Calculated properties

formula; symmetry; system; method; result
orthorhombic Al2In3P4Sb; Imm2; uniaxial strain ε = +1.6% along [100]; r2SCAN; "strain energy 1.944 meV/atom; uniaxial stress σ (positive in tension) 1.540 GPa"
rhombohedral CdPb6STe6; R3m; +1.5% biaxial (0001) strain at constant perpendicular cell length; r2SCAN; "strain energy 4.525 meV/atom; mean biaxial stress (tension positive) 1.436 GPa"
tetragonal GaAgMg2Te4; I-42m; uniaxial strain ε = +1.5% along [001]; PBEsol; "strain energy 0.561 meV/atom; uniaxial stress σ (positive in tension) 0.388 GPa"
tetragonal Al2PBi; I-42d; uniaxial strain ε = +3% along [001]; PET-OMat-S (machine-learned potential); "strain energy 4.362 meV/atom; uniaxial stress σ (positive in tension) 1.805 GPa"
ilmenite-type ZnTiO3; R-3; -1.2% biaxial strain in the (0001) plane; SG4; "strain energy 4.121 meV/atom; mean biaxial stress (tension positive) -4.927 GPa"
GaAlAsSb; Pmc21; +1% biaxial strain in the (100) plane; PBEsol+D3(BJ); "strain energy 2.090 meV/atom; mean biaxial stress (tension positive) 1.337 GPa"
rhombohedral Ga5PAsSb3; R3m; [11-20] axis strained by +1.5%, remaining dimensions unchanged; PBE0; "strain energy 2.250 meV/atom; uniaxial stress σ (positive in tension) 1.808 GPa"
orthorhombic Al4InSb5; Imm2; (001) plane strained biaxially by +3%; PET-OMAD-S (machine-learned potential); "strain energy 11.49 meV/atom; mean biaxial stress (tension positive) 1.921 GPa"